Simulation summary

## bare W(110), reaction Mo(CO)6 → Mo(CO)5* + CO* at a full inhibitor layer of iodoethane (bound by EtI → C2H4* + I* + ½ H2; 2.7 per nm²), 1.48 nm² cell, gas at 10 Pa
transition-state theory on optB88-vdW//r²SCAN+rVV10 results
remark: not checked against measurements; from a constrained structure, not a true saddle; the inhibitors move aside, over an unknown barrier; the product can fall back, so it assumes a further step that takes 1 s; the top may be a constrained point on the way into the layer; with estimated vibrations
log10(r_net / s⁻¹) per site at 150 °C, competing reactions neglected: -4.5
log10(r_net / s⁻¹) per site at 250 °C, competing reactions neglected: -4.9
log10(r_net / s⁻¹) per site at 350 °C, competing reactions neglected: -6.6

## amorphous Al2O3 with 7.2 OH per nm², reaction O-H* + MoCl5 → O-MoCl4* + HCl at a full inhibitor layer of CF3COOH (bound by CF3COOH + OH* → C2O2F3* + H2O; 3.6 per nm²), 1.11 nm² cell, gas at 10 Pa
transition-state theory on rev-vdW-DF2//r²SCAN+rVV10 results
remark: not checked against measurements; one patch of a glass that a learned potential made; the slab has a lower form; with estimated vibrations
log10(r_net / s⁻¹) per site at 250 °C, competing reactions neglected: -17.7
log10(r_net / s⁻¹) per site at 400 °C, competing reactions neglected: -14.3
log10(r_net / s⁻¹) per site at 550 °C, competing reactions neglected: -12.1

## a-SiO2 with a surface OH coverage of 4.1 per nm², reaction [C4H10O2Si]H* + HfCp(NMe2)3 → [C4H10O2Si]Hf(C5H5)(NMe2)2* + HNMe2 (HfCp(NMe2)3 = (cyclopentadienyl)tris(dimethylamido)hafnium) at a full inhibitor layer of butyltrihydroxysilane (bound by Si(nBu)(OH)3 + H* → SiC4H11O2* + H2O; 2.8 per nm²), 1.45 nm² cell, gas at 10 Pa
transition-state theory on HSE06-D3(BJ)//r²SCAN+rVV10 results
remark: not checked against measurements; from a constrained structure, not a true saddle; one patch of a glass that a learned potential made; the slab has a lower form; the true top may be higher; with estimated vibrations
log10(r_net / s⁻¹) per site at 150 °C, competing reactions neglected: -2.9
log10(r_net / s⁻¹) per site at 250 °C, competing reactions neglected: -3.3
log10(r_net / s⁻¹) per site at 350 °C, competing reactions neglected: -3.6

## clean TiN (100) facet, reaction [C2H5S]* + Ru(tmm)(CO)3 → [C2H5S]Ru(tmm)(CO)2* + CO (Ru(tmm)(CO)3 = tricarbonyl(trimethylenemethane)ruthenium) at a full inhibitor layer of ethanethiol (bound by EtSH → C2H5S* + ½ H2; 5.0 per nm²), 1.78 nm² cell, gas at 10 Pa
transition-state theory on rev-vdW-DF2//r²SCAN+rVV10 results
remark: not checked against measurements; an unconfirmed saddle; its electronic state is in doubt; other bonds change too; with estimated vibrations
log10(r_net / s⁻¹) per site at 150 °C, competing reactions neglected: -24.7
log10(r_net / s⁻¹) per site at 250 °C, competing reactions neglected: -20.5
log10(r_net / s⁻¹) per site at 350 °C, competing reactions neglected: -17.5

## bare Ru(0001) surface, reaction [C2H3O2]* + Ru(EtCp)(NC4H4) → EtCp* + [C2H3O2]Ru(NC4H4)* (Ru(EtCp)(NC4H4) = (ethylcyclopentadienyl)(pyrrolyl)ruthenium) at a full inhibitor layer of acetic acid (bound by AcOH → C2H3O2* + ½ H2; 7.6 per nm²), 1.57 nm² cell, gas at 10 Pa
transition-state theory on optB88-vdW//r²SCAN+rVV10 results
remark: not checked against measurements; from a constrained structure, not a true saddle; the final products' energy is unknown; with estimated vibrations
log10(r_net / s⁻¹) per site at 150 °C, competing reactions neglected: -88.0
log10(r_net / s⁻¹) per site at 250 °C, competing reactions neglected: -71.4
log10(r_net / s⁻¹) per site at 350 °C, competing reactions neglected: -60.1

## a-HfO2 with a surface OH coverage of 6.7 per nm², reaction O-H* + HfI4 → O-HfI3* + HI at a full inhibitor layer of aniline (bound by aniline + OH* → C6H6N* + H2O; 4.2 per nm²), less one molecule per cell,, 1.19 nm² cell, gas at 10 Pa
transition-state theory on rev-vdW-DF2//r²SCAN+rVV10 results
remark: not checked against measurements; one patch of a glass that a learned potential made; with estimated vibrations
log10(r_net / s⁻¹) per site at 150 °C, competing reactions neglected: -8.4
log10(r_net / s⁻¹) per site at 250 °C, competing reactions neglected: -7.2
log10(r_net / s⁻¹) per site at 350 °C, competing reactions neglected: -6.3

## a-Si3N4 with an areal density of 4.3 per nm² for NH2 and 4.3 per nm² for NH, reaction N-H* + Ti(NMe2)4 → N-Ti(NMe2)3* + HNMe2 (Ti(NMe2)4 = tetrakis(dimethylamido)titanium) at a full inhibitor layer of acetic acid (bound by AcOH + NH2* → C2H3O2* + NH3; 4.3 per nm²), less one molecule per cell,, 1.16 nm² cell, gas at 10 Pa
transition-state theory on HSE06-D3(BJ)//r²SCAN+rVV10 results
remark: not checked against measurements; from a constrained structure, not a true saddle; its edge-sharing tetrahedra may be unusually reactive; one patch of a glass that a learned potential made; the slab has a lower form; with estimated vibrations
log10(r_net / s⁻¹) per site at 150 °C, competing reactions neglected: -6.3
log10(r_net / s⁻¹) per site at 250 °C, competing reactions neglected: -5.9
log10(r_net / s⁻¹) per site at 350 °C, competing reactions neglected: -5.6

## a-InGaZnO4 with a surface OH coverage of 6.9 per nm², reaction SiMe3(NMe2) → SiMe3* + NMe2* (SiMe3(NMe2) = (dimethylamino)trimethylsilane), 1.16 nm² cell, gas at 10 Pa
transition-state theory on HSE06-D3(BJ)//r²SCAN+rVV10 results
remark: r2SCAN+rVV10 missed its lab check on sticking probabilities; a lower path may exist; one patch of a glass that a learned potential made; the product can fall back, so it assumes a further step that takes 1 s; the slab has a lower form; with estimated vibrations
log10(r_net / s⁻¹) per site at 150 °C, competing reactions neglected: -3.6
log10(r_net / s⁻¹) per site at 250 °C, competing reactions neglected: -3.7
log10(r_net / s⁻¹) per site at 350 °C, competing reactions neglected: -5.2
log10(r_net / s⁻¹) per site at 450 °C, competing reactions neglected: -6.8